According to ωB97M-V//ωB97X-D3(BJ), the gas-phase dissociative electron attachment e⁻ + WO2(OMe) → WO2 + OCH3⁻ (remark: not checked against measurements; spin-contaminated) has an Eth (thermochemical, 0 K) of 3.39 eV.